DFT results

Task: estimate the PBE0-D3(BJ) result for gaseous MoF5(SH).
Answer: shortest Mo-F distance, centre to ligand 1.827 Å, d_max(Mo-F), center to ligand 1.843 Å, d(Mo-S), centre to ligand 2.337 Å, intrinsic atomic orbital charge on the central Mo 2.10 e and net atomic charge of the central molybdenum atom by Bader partitioning 3.01 e